Calculated properties

| crystal | case | method | remark | result |
|---|---|---|---|---|
| free pair of neutral scandium and palladium atoms | lowest electronic state found, interaction energy divided by the bare nuclear Coulomb repulsion | scalar-relativistic r²SCAN | not checked against measurements | screening function (2 Å apart) -0.000429 |
| amorphous indium-zinc oxide (2:1 In:Zn) | Zn atom (bonded to 4 O; 3.98 Å from the defect) at an O vacancy holding one H (charge +1; as H on metal; the missing O was bonded to 3 In; nearest metals In at 2.0 Å, In at 2.1 Å, In at 2.8 Å, In at 3.3 Å and In at 3.7 Å) | LAK on r²SCAN geometries | such values missed their lab check; a learned potential made the glass | quadrupole coupling C_Q of ⁶⁷Zn -24.7 MHz |